{"formula": "zinc-blende AlAs", "sg": "F-43m, #216", "case": "H_i–V_As center, charge -1, Cs symmetry", "xc": "PBEsol at r²SCAN's lattice", "shortest H–Al bond length at the defect (64-site supercell, single k-point) [Å]": 1.656}